compound  space group  functional  lowest q = 0 optical phonon frequency ν_opt (minus sign if imaginary) [cm^-1]
hexagonal CuGa3Mg3Pt2  P-62m  DFT (PBEsol)  79.82